Calculated properties

With PBEsol, we obtain for a kink in a densely packed, square-faceted step of type A on the (111) facet of rhodium in No. 225 (unreconstructed, from the vicinal (659) surface with kinks 9.3 Å apart and terraces 8.8 Å wide, for the Rh atom with 6 neighbours within 3.20 Å) a z − z_bulk (z along the outward normal of the vicinal surface) of -0.15 angstrom, a mean bond-length relaxation (d − d_bulk)/d_bulk of -2.9 % and an occupied d-band center relative to the Fermi level of -2.23 eV.

With r2SCAN, we obtain for the (0001) surface of TaN in P-62m (ε-phase structure, 17.5 Å slab, relaxed in the 1×1 cell, a cut that shares one atomic plane's atoms between the two sides, with N outermost on one side and Ta and N on the other, on the side cut with Ta and N outermost, for the outermost N atom) (remark: r2SCAN probably overstates the clean faces' magnetism) a vertical shift from the bulk lattice site (positive towards the vacuum) of -0.15 angstrom, a displacement parallel to the surface from the ideal bulk site of 0.08 angstrom, a Bader effective charge Q of -1.50 e, a d_min(N-Ta) of 1.942 angstrom and an atomic magnetic moment of 0.00 μB.

With r2SCAN, we obtain for the (110) surface of RhSi in P213 (B20 structure, 16.6 Å slab, relaxed in the 1×1 cell, cut between atomic planes 0.44 Å apart, with Si outermost on both sides, for the Si atom 0.56 Å below the outermost atom) a vertical shift from the bulk lattice site (positive towards the vacuum) of -0.08 angstrom, a displacement parallel to the surface from the ideal bulk site of 0.09 angstrom, a Bader effective charge Q of 0.62 e and a d_min(Si-Rh) of 2.402 angstrom.

Calculations on a kink in a densely packed, square-faceted step of type A on the (111) facet of nickel in No. 225 (unreconstructed, from the vicinal (659) surface with kinks 8.6 Å apart and terraces 8.1 Å wide, for the Ni atom with 8 neighbours within 2.94 Å) with PBEsol yield a z − z_bulk (z along the outward normal of the vicinal surface) of -0.08 angstrom, a mean bond-length relaxation (d − d_bulk)/d_bulk of -1.1 %, an occupied d-band center relative to the Fermi level of -1.75 eV and an atomic magnetic moment of 0.71 μB.